a free-standing (011) film of 8 cation layers cut from polar orthorhombic (Pca21) ZrO2, polar axis c, in-plane lattice relaxed, with areas as cut, with 1 × (OH⁻ added on the positive face and H⁺ added on the negative face) per 38 Å² cell / one-shot HSE06 on r2SCAN+rVV10 orbitals and geometries (remark: not checked against measurements) / specific surface energy (mean of both faces, relative to the crystal and free H2O at 0 K) 1.01 J m-2 / E$_{rel}$ w.r.t. monoclinic P21/c bulk and H$_{2}$O(g) at 0 K 360.4 meV per cation / ΔE$_{bulk}$ of the parent phase relative to the m-phase (P21/c) 62.4 meV per cation
vacuum-separated Hf$_{0.5}$Zr$_{0.5}$O$_{2}$ (001) slab containing 2 cation planes and constructed from the tetragonal structure (space group P42/nmc), indexed on a 3.6 × 3.6 × 5.2 Å cell, Hf and Zr in alternate planes, bare, held to its symmetry / HSE06 on r2SCAN+rVV10 geometries (remark: not checked against measurements; keeps its phase only while its symmetry is held) / specific surface energy (mean of both faces) 1.18 J m-2 / energy measured from that of the bulk P21/c monoclinic structure 1069.0 meV per cation / magnitude of the vacuum potential step across the slab 0.00 eV
m-HfO$_{2}$ ($\bar{1}$01) slab in vacuum (P21/c, 8 cation layers), with 2 H2O taken up on each face per 35 Å² cell / PBEsol on r2SCAN+rVV10 geometries (remark: the same calculation in r2SCAN+rVV10 missed its lab check) / specific surface energy (mean of both faces, relative to the crystal and free H2O at 0 K) 0.07 J m-2 / average adsorption energy E$_{ads}$ per H$_{2}$O molecule, referenced to the clean slab (negative if favourable) -1.541 eV